First-principles data

- IrCo4Ni3 intermetallic in P3m1, (11-20) surface, 6.3 Å film: r2SCAN electron work function 4.49 eV
- Ba3Ag2Sn2 intermetallic in C2/m, (010) surface, 9.9 Å film: PBEsol electron work function 2.72 eV
- nickel silicide (Ni3Si4) in R-3m, (11-20) surface, 9.0 Å film: LDA electron work function 5.09 eV
- (001)-oriented NiSeS surface in P213, 5.7 Å film: r2SCAN electron work function 5.16 eV
- Pd3In in Pmmn, (100) surface, 9.2 Å film: r2SCAN+SOC electron work function 4.79 eV
- Ni3Cu2Al intermetallic in P-3m1, (0001) surface, 12.3 Å film: HSE06 electron work function 4.77 eV
- Ta2MoPd in P4/mmm, (110) surface, 9.1 Å film: PBEsol electron work function 4.68 eV
- Ta7Ir6 intermetallic in R-3m, (10-11) surface, 8.9 Å film: r2SCAN+SOC electron work function 4.57 eV
- Ti4MoCo3 intermetallic in P4/mmm, (110) surface, 4.3 Å film: HSE06 electron work function 4.28 eV
- TiV2WN2 in Imm2, (010) surface, 6.3 Å film: PBEsol electron work function 3.93 eV
- HfZrSi2 in P4/mmm, (110) surface, 8.0 Å film: PBEsol electron work function 4.62 eV
- CaAu2Al intermetallic in R-3m, (11-20) surface, 8.9 Å film: r2SCAN+D3(BJ)-ATM electron work function 4.01 eV
- Sc3Ta2NbC6, (010) film, about 14 Å thick ({11-20} on the underlying hexagonal axes), with Zr for the outermost Sc: HISS electron work function 3.87 eV
- scandium nickel carbide (ScNiC2) in P4/nmm, (100) surface, 10.0 Å film: PBEsol electron work function 3.81 eV
- LaNi2Ga intermetallic in P63/mmc, (10-10) surface, 14.4 Å film: r2SCAN+rVV10 electron work function 3.40 eV
- NbCrSi in P-62m, (10-10) surface, 5.7 Å film: HSE06 electron work function 4.19 eV
- IrBi2 intermetallic in C2/m, (001) surface, 11.4 Å film: vdW-DF electron work function 3.82 eV
- Mn5FeCo6 intermetallic in Cmmm, (010) surface, 6.0 Å film: r2SCAN+rVV10 electron work function 4.51 eV
- Mo2Zn intermetallic in P-3m1, (10-10) surface, 7.7 Å film: r2SCAN electron work function 3.77 eV
- sodium platinum sulfide (Na2PtS2) in Immm, (100) surface, 10.6 Å film: rSCAN (remark: doubtful) electron work function 4.39 eV
- lanthanum palladium phosphide (La2Pd6P), film with its surfaces parallel to the (0001) planes, about 11 Å thick (on the ordered crystal's own axes), with Pt for the outermost Pd: HSE06 (remark: doubtful: this k-mesh is coarse for a metal) electron work function 4.32 eV
- WRhPtNi intermetallic in I-4m2, (100) surface, 9.5 Å film: vdW-DF electron work function 4.83 eV
- strontium iron boride (SrFeB) in P4/nmm, (100) surface, 3.7 Å film: r2SCAN (remark: doubtful) electron work function 3.34 eV
- NbPt3 in Pmmn, (100) surface, 6.8 Å film: r2SCAN electron work function 5.09 eV
- Nb2Ru intermetallic, film with its surfaces parallel to the (001) planes, about 10 Å thick, with Al for the outermost Nb: MS0 electron work function 3.18 eV
- (11-20)-oriented corundum-type titanium(III) oxide surface in R-3c, 5.0 Å film: r2SCAN+D3(BJ) electron work function 3.61 eV [observed: Ti2O3 (R-3c): work function = 3.9 eV (single crystal, (10-12) face, UHV cleaved)]
- Ca2La3Ir2 intermetallic in C2/m, (110) surface, 11.2 Å film: vdW-DF2 electron work function 2.01 eV
- Sc6MnGa5 intermetallic in Immm, (001) surface, 20.8 Å film: PBEsol electron work function 4.01 eV
- titanium telluride (Ti5Te4) in I4/m, (110) surface, 7.1 Å film: r2SCAN+SOC electron work function 3.86 eV
- Mg6AuBi2 in P-62m, (10-10) surface, 19.8 Å film: PBEsol electron work function 3.73 eV
- UIrAl in P-62m, (10-10) surface, 17.7 Å film: PBEsol electron work function 3.19 eV
- La2Pd2Ge in P4/mbm, (100) surface, 11.3 Å film: r2SCAN+D3(BJ)-ATM electron work function 2.66 eV